First-principles data

Ca2YAu3 intermetallic (space group Cmmm), (010) surface plane, 7.6 Å thick layer | v2-sregTM | density of electronic states g(E) within roughly 0.2 eV on either side of the Fermi level 0.686 states/eV per atom